Calculated properties

MgZn3Se2Te2 [P3m1], at 8 GPa by PBEsol+U+D3(BJ)+SOC => volume 23 Å³/atom
LuAlSi [I41md] by vdW-DF-cx => volume 19 Å³/atom